Q: What does GGA-PBEsol give for HfMoN2 in P-6m2 (+4.5% shear strain between [11-20] and [1-100]) (remark: doubtful)?
A: The strain energy is 3.077 meV/atom.